DFT results

DFT-LDA run on LaY3Al4O12 (Im-3m, cubic) (remark: doubtful: it includes the strain energy of another functional's geometry) finished: formation energy = -3.59 eV/atom
MACE-MPA-0 (machine-learned potential) run on Zn2SnGeO6 (R3), Ga substituting for Ge, 1 in 4 finished: substitution energy = 0.14 eV
DFT-LDA run on K4NaCl5 (010) surface (Immm, orthorhombic), 12.3-Å-thick slab (remark: doubtful: it includes the strain energy of another functional's geometry) finished: surface energy = 0.21 J/m2
PBE+D3(BJ) run on Hg2GeO4 (Fddd) (remark: doubtful) finished: computed band gap = 0.94 eV
GGA-PBEsol run on rock-salt ZrN (Fm-3m), (110) surface, 8.0 Å film finished: density of states within about 0.2 eV of the Fermi level = 0.527 states/eV per atom
PET-OMat-S+D3(BJ) (machine-learned potential) run on BiSb3Se2Te4 (Pm) finished: bulk modulus = 25 GPa
DFT-LDA run on rock salt hafnium(III) nitride (001) surface, 11.3-Å-thick slab finished: surface energy = 1.89 J/m2
GGA-PBEsol run on Ti4Ru5Ni (P4/mmm, tetragonal), iron-for-ruthenium substitution (next to 4 Ni, 6 Ru and 4 Ti), with 5% iron finished: density of states within about 0.4 eV of the Fermi level = 0.723 states/eV per atom, spin polarisation near the Fermi level = -18.54 %, net spin moment of the cell = 7.257 μB, largest spin moment on one atom = 2.377 μB
GGA-PBEsol run on SnGe3 (100) surface (Pmn21, orthorhombic), slab thickness 8.4 Å, H-passivated finished: computed smallest direct gap = 1.144 eV
r²SCAN run on γ-molybdenum monocarbide (P-6m2, hexagonal) finished: density of states within about 0.2 eV of the Fermi level = 0.195 states/eV per atom, mean Fermi velocity = 5.791 10⁵ m/s
WC run on LiAg2Br3 (Cmmm, orthorhombic) finished: bulk modulus = 43 GPa
GGA-PBEsol run on Mg3Ni3As4 (R3m), Al substituting for Mg, 1 in 9 finished: lattice constant a = 8.003 Å, lattice constant c = 9.783 Å, mean distance from the doped site to its 8 nearest neighbours = 2.685 Å, change in volume per atom = -0.538 %
PBEsol+D3 run on Ga5P2As3 (010) surface (Cm, monoclinic), 5.9-Å-thick slab (remark: doubtful: it includes the strain energy of another functional's geometry) finished: surface energy = 0.96 J/m2
DFT-LDA run on HfTiS2Se2 (Pm, monoclinic), two-dimensional crystal, 2L (remark: doubtful) finished: density of states within about 0.2 eV of the Fermi level = 0.136 states/eV per atom
GGA-PBE run on CdZn4S5 (Cm, monoclinic), neutral zinc vacancy defect (site 1 of 4), periodic cell with 30 atoms (remark: doubtful: the moment doesn't fit the electron count, so bands are partly filled on this k-mesh) finished: net spin moment of the cell = 0.862 μB, largest spin moment on one atom = 0.094 μB
r²SCAN run on CaCd3 (111) surface (Pm-3m, cubic), 7.9-Å-thick slab finished: work function = 3.37 eV